First-principles data

r2SCAN+rVV10 predicts that the band of the Hf-N stretch of N bonded to two C and Hf (mixed with the rock of CH3 bonded to N; symmetric N-C stretch of CH3 bonded to N; one mode per cell) at the reacting site after the step O-H* + HfCp(NMe2)3 → O-Hf(NMe2)3* + CpH on hydroxylated α-cristobalite SiO$_{2}$(101) (single silanols, 4.9 OH/nm²) (1.6 nm² cell) (remark: the product may have lower forms) has a mean length of the bonds involved in the stretch of 2.023 Å, a longitudinal Cartesian force constant between the bonded atoms of 18.2 eV/Å² and a fraction of the band's vibrational character from the assigned motion of 44 %.